Computed values

Formula & Space group & Case & Functional & Result \\
\hline
tetragonal Ca$_2$ZnO$_2$ClBr & I4mm & - & r²SCAN & density 3.923 g/cm³; mean distance to the nearest neighbour 2.351 Å; lattice constant a 3.951 Å; lattice constant c 15.88 Å; mean distance from the Ca site to its 4 nearest neighbours 2.488 Å \\
tetragonal Ca$_4$Bi$_2$O & I4/mmm & +4.5% shear strain between [100] and [001] & r²SCAN & mean distance to the nearest neighbour 2.712 Å; shortest distance from Bi to its first shell of neighbours 3.250 Å; longest distance from Bi to its first shell of neighbours 3.379 Å \\
monoclinic GaIn$_3$As$_2$PSb & Cm & - & GGA-PBEsol & elastic Debye temperature 249.4 K \\
tetragonal CuNi$_2$Al$_3$ & P4/mmm & - & MS-PBEl & theoretical band gap 0.00 eV \\
orthorhombic K$_2$Pt$_3$Te$_4$ & Fmmm & - & PET-OMAD-S (machine-learned potential) & volume 29.4 Å³/atom \\
hexagonal AgAuAl$_2$O$_4$ & P$\bar{6}$m2 & at 5 GPa & LDA & volume 10.5 Å³/atom \\
hexagonal Y$_3$ZnIn$_2$Al$_3$ & P$\bar{6}$2m & - & optPBE-vdW & density of states within about 0.2 eV of the Fermi level 0.442 states/eV per atom \\
orthorhombic Ti$_3$Mo$_5$ & Cmmm & - & HSE & volume 15.5 Å³/atom \\